Simulation summary

W4Rh in R-3m, #166 was studied in MACE-MPA-0 (machine-learned potential), where its single-crystal elastic constant C44 equals 83.04 GPa, its Poisson's ratio (Voigt–Reuss–Hill average) equals 0.345, its longitudinal sound velocity v_l (polycrystalline) equals 4.604 km/s, its v_t (polycrystal) equals 2.239 km/s and its Debye characteristic temperature from elastic data equals 300.4 K. Hg5ZnSe2Te4 in P3m1, #156 was studied in PBEsol, where its single-crystal elastic constant C44 equals 13.26 GPa, its Poisson's ratio (Voigt–Reuss–Hill average) equals 0.352, its longitudinal sound velocity v_l (polycrystalline) equals 2.930 km/s, its v_t (polycrystal) equals 1.400 km/s and its Debye characteristic temperature from elastic data equals 148.5 K. Ti3WZn2 in P4/mmm, #123 was studied in PET-MAD-S 1.6 (machine-learned potential), where its single-crystal elastic constant C44 equals 66.67 GPa, its Poisson's ratio (Voigt–Reuss–Hill average) equals 0.342, its longitudinal sound velocity v_l (polycrystalline) equals 4.811 km/s, its v_t (polycrystal) equals 2.361 km/s and its Debye characteristic temperature from elastic data equals 315.8 K. Sb3GaS3Se3 in R3 was studied in SevenNet-l3i5 (machine-learned potential) (remark: doubtful: it relaxed to a cell whose proportions differ from the given one's by over 8%), where its single-crystal elastic constant C44 equals 2.57 GPa, its Poisson's ratio (Voigt–Reuss–Hill average) equals 0.394, its longitudinal sound velocity v_l (polycrystalline) equals 2.289 km/s, its v_t (polycrystal) equals 0.957 km/s and its Debye characteristic temperature from elastic data equals 104.6 K.